The reaction aniline → NHPh* + H* (by N-H scission, on the surface's metal atoms) on Ru(0001), with a quarter layer of O in hcp hollows (2×2) (1.01 nm² cell) was studied in rev-vdW-DF2//r2SCAN+rVV10 (remark: not checked against measurements), where its reaction energy before product desorption, relative to the separated reactants equals -0.86 eV.